Computed values

AuGaSeTe in P3m1, 2 GPa | PBE | cell length a 4.311 angstrom | lattice parameter c 6.910 angstrom | theoretical density 7.066 g/cm3 | average distance from each atom to its closest neighbor 2.520 angstrom | mean bond length between the Ga site and its 4 nearest neighbours 2.657 angstrom
PbCdTe2 in R-3m, (0001) biaxial strain, ε = -1.5% | PBEsol | lattice strain Δd/d0 of the (0001) planes 1.758 %